Crystal & Functional & Interfacial work of separation [J/m2] & Shortest interatomic distance across the interface [Å] & Interface dipole barrier [eV] \\
\hline
rhombohedral YOF(01$\bar{1}$2)/rock-salt LiI(111) interface, fit 2 & r²SCAN+rVV10 & 0.447 & 1.86 & -0.419 \\
orthorhombic SrCO$_{3}$(101)/rhombohedral Ga$_{2}$O$_{3}$(01$\bar{1}$2) interface, fit 2 & r²SCAN+rVV10 & 1.12 & 2.00 & -1.77 \\